DFT results

At the HSE06 hybrid DFT level, ordered Zr0.75Ti0.25GeO3 (space group Pm, #6) shows a computed E_gap of 3.76 eV.
At the r²SCAN+rVV10 level, S2 Te1 Tm2 (space group Pnma, #62) (spin polarization neglected) shows a D_calc of 7.67 g/cm^3.
At the r²SCAN+rVV10 level, the (010) facet of lead hafnium tin telluride Pb7HfSn8Te16 (space group C2/m, #12) shows a surface energy of 0.39 J/m².
According to r2SCAN meta-GGA, the (111) surface of Zr4Zn2O (space group Fd-3m) has a surface energy of 1.79 J/m².
At the RPBE level, the (10-11) facet of iridium sulfide Ir3S8 (space group R-3, #148) (slab: large) shows an OH adsorption energy (RPBE) of 0.34 eV, an OOH adsorption energy (RPBE) of 3.57 eV and a difference in adsorption energies ΔΔE_ads(OH − OOH) at the RPBE level of -3.228 eV.
According to RPBE, the (11-20) facet of Li-Cu-Sn compound LiCu2Sn (space group P6_3/mmc, #194) has a DFT-RPBE adsorption energy E_ads of O of -0.15 eV, a CO adsorption energy (RPBE) of -0.53 eV and a RPBE-calculated ΔE_ads(O) − ΔE_ads(CO) of 0.37 eV.
According to r2SCAN meta-GGA, the (111) facet of Ta-Mn-Pt compound Ta3MnPt12 (space group Im-3m, #229) has a work function of 5.23 eV.
At the r²SCAN+rVV10 level, As1 Au1 F6 O2 S1 (space group P2_1/c, #14) shows a single-particle level of the hole polaron measured from the VBM of 1.18 eV and a self-trapping energy for holes of 0.55 eV.
According to r²SCAN+U, La7Mo7O30 (space group R-3) has a compression modulus of 115 GPa.
At the HSE06 hybrid DFT level, the barium calcium zinc sulfide BaCaZnS3 (space group Pnma, #62) shows a computed smallest direct gap of 3.22 eV, a D_calc of 3.74 g/cm^3 and a formation energy with respect to competing phases of 20 meV per atom.
At the r2SCAN meta-GGA level, the palladium selenide Pd4Se (space group P-42_1c, #114) shows a r²SCAN adsorption energy of H of -0.60 eV, a r²SCAN adsorption energy of S of -1.61 eV and an E_ads(H) − E_ads(S) (r2SCAN) of 1.01 eV.
At the r2SCAN meta-GGA level, FeB-type manganese monoboride(110) (space group Pnma, #62) shows a work function of 4.50 eV.
According to r2SCAN meta-GGA, the (301) facet of niobium copper silicide Nb2CuSi2 (space group P4/mbm, #127) has a surface energy of 1.88 J/m².
At the r²SCAN+rVV10 level, the palladium indium selenide Pd5InSe2 (space group I4/mmm, #139) shows a D_calc of 9.23 g/cm^3, a formation energy with respect to competing phases of 22 meV per atom, a cohesion energy of 4.21 eV per atom and a density of states at the Fermi level of 0.45 per eV per atom.
At the r2SCAN meta-GGA level, Ge1 In2 Se1(110) (space group I-42d, #122) (remark: on (110), C next to In, H to Se) shows an E_FS(CH4 dissociation, adjacent fragments, r²SCAN) of 1.50 eV.
At the r2SCAN meta-GGA level, silicon monotelluride (SiTe) (space group R3m, #160) shows a D_calc of 5.10 g/cm^3, a formation energy with respect to competing phases of 366 meV per atom and a cohesion energy of 3.20 eV per atom.
At the r²SCAN+U level, RuMo7(P2O7)8 (space group P-1) (remark: the magnetic order is undecided) shows a largest atom-resolved magnetic moment of 1.15 μB, a magnetization of 0.09 T and an energy by which FM order is favored over the best competing order of -1 meV per magnetic atom.
According to r²SCAN+rVV10, a neutral Te-site vacancy in Cl4 Rb2 Te1 (space group P4/mmm, #123) (Te-rich growth conditions) has an E_form of 1.46 eV.
At the r²SCAN with the RPA's correction level, a neutral O vacancy in IrO2 (space group P42/mnm) shows a formation energy of a neutral O vacancy including the random phase approximation correction of 3.56 eV.
At the r²SCAN+rVV10 level, the scandium selenide Sc5Se2 (space group C2/c, #15) shows a magnetization M of 0.00 Bohr magnetons per atom.
According to r2SCAN meta-GGA, Hf2HgN (space group Cmcm) has a magnetization M of 0.00 Bohr magnetons per atom.
At the r2SCAN meta-GGA level, the (111) surface of Be2Ge2As3P (space group C2) (remark: may be polar) shows a surface energy of 1.12 J/m².
At the r²SCAN, calibrated level, monoclinic barium iridium trioxide (space group C2/m, #12) (element: Ir) shows an IS (¹⁹³Ir) of -1.06 mm/s.
At the r²SCAN+U level, 3R-CuRhO2 shows a rigidity modulus of 46 GPa and a Young's modulus E of 127 GPa.
According to r2SCAN meta-GGA, the praseodymium bismuth tin oxide PrBi7Sn6O24 (space group P1, #1) (remark: 4f moments left out) has a magnetization M of 0.00 Bohr magnetons per atom.
According to r²SCAN+rVV10, Cu2CdSnSe2S2 (space group C2) has a compression modulus of 69 GPa.
At the r²SCAN+rVV10 level, the Ba-Hg-In compound Ba3HgIn (space group Cmcm, #63) shows a compression modulus of 18 GPa.
At the r²SCAN+U level, triplite-type Co2(PO4)F (space group C2/c) shows a computed smallest direct gap of 3.73 eV.
According to r2SCAN meta-GGA, the Na-Cu-In compound NaCuIn4 (space group Cmcm, #63) has a formation energy from the elements of -0.14 eV per atom.
According to RPBE, the (0001) facet of magnesium bismuth nitride Mg2BiN (space group R-3m, #166) has a DFT-RPBE adsorption energy E_ads of H of -0.21 eV.
According to r²SCAN+rVV10, the (203) surface of CsBaI3 (space group Pnma) (remark: perhaps lowered by a distortion) has a surface energy of 0.22 J/m².
According to r²SCAN, for its lowest face, the zirconium nitride Zr4N5 (space group C2/m, #12) has an E_surf of 1.29 J/m² and a Φ of 3.17 eV.